* V_O defect in the interface region of a-HfO₂ on a-InGa₃Zn₂O₈, layer: amorphous InGa₃Zn₂O₈, distance from interface 1: 0.7 Å, bonded atoms: 1 Ga + 1 Hf + 1 Zn: r²SCAN (remark: one site in one model; shallow levels aren't counted; a nearby site is lower; a lower state of another sort isn't counted; a lower structure may be missing) stable charge across the gap of amorphous InGa3Zn2O8 2 e
* V_O defect in the interface region of a-Al₂O₃ on a-InGa₃Zn₂O₈, 4-coordinated site (all Al) in amorphous Al₂O₃, 3.2 Å away from interface 1: r²SCAN (remark: one site in one model; shallow levels aren't counted; a lower structure may be missing) stable charge across the gap of amorphous InGa3Zn2O8 2 e